When PuLa₂Cs₃Se₆ (space group C2/m, no. 12) is calculated with r2SCAN+rVV10, the number of electrons in occupied 5f states per Pu atom is 5.3, the band center ε_5f − E_VBM of occupied Pu states is -0.58 eV, the number of electrons in occupied 4p states per Se atom is 4.8 and the band center ε_4p − E_VBM of occupied Se states is -2.09 eV.
When AlIn₂Y₆ (space group P6̄2m, no. 189) is calculated with r²SCAN, the number of electrons in occupied 4d states per Y atom is 2.0, the occupied Y 4d band center relative to the Fermi level is -1.27 eV, the number of electrons in occupied 5s states per In atom is 1.2, the occupied In 5s band center relative to the Fermi level is -5.54 eV, the number of electrons in occupied 5p states per In atom is 2.6 and the occupied In 5p band center relative to the Fermi level is -1.48 eV.